compound	symmetry	case	method	remark	result	experimental value
B19 PtTi	Pmma	+4.5% uniaxial strain along [001]	HSE06	without LO-TO splitting	highest zone-center phonon 263 cm-1	-
titanium trialuminide	P63/mmc	-	vdW-DF	doubtful: it includes the strain energy of another functional's geometry	formation energy -0.31 eV/atom	TiAl3 (I4/mmm): formation enthalpy = -34 kcal/mol
ScLaGeO5	C2/c	-	r²SCAN+D3(BJ)-ATM	-	hole mass (harmonic mean over directions) 1.125 m_e	-
3R-molybdenum disulfide	-	+1.2% shear strain between [1-100] and [0001]	GFN1-xTB (tight binding)	doubtful: it relaxed to a cell whose proportions differ from the given one's by over 8%	energy relative to the unstrained cell 0.080 meV/atom; shear stress 0.117 GPa	-